- substrate-free ZrO2 film with a thickness of 8 cation layers, cut parallel to the (011) plane of the polar Pca21 crystal, polar axis [001], substitutions of 2 F for one O, 1 per side per 38 Å², surfaces named by the polarization before relaxation: LDA on r2SCAN+rVV10 geometries (remark: not checked against measurements) polymorph energy of the bulk from which the slab was cut, measured from the monoclinic (P21/c) bulk 40.1 meV per cation
- suspended 2-cation-layer-thick membrane cut parallel to the (011) plane of polar orthorhombic HfO2 (Pmn2_1), planes indexed in a 3.4 Å × 5.1 Å × 3.8 Å cell, no surface passivation, +/− faces refer to the polarization as cleaved: r2SCAN on r2SCAN+rVV10 geometries (remark: not checked against measurements) polymorph energy of the bulk from which the slab was cut, measured from the monoclinic (P21/c) bulk 125.0 meV per cation
- a free-standing (011) film of 8 cation layers cut from polar orthorhombic (Pca21) Hf0.5Zr0.5O2, polar axis c, Hf and Zr in alternate planes, with 1 HCl taken up on each face per 37 Å² cell: LDA on r2SCAN+rVV10 geometries (remark: not checked against measurements) polymorph energy of the bulk from which the slab was cut, measured from the monoclinic (P21/c) bulk 43.3 meV per cation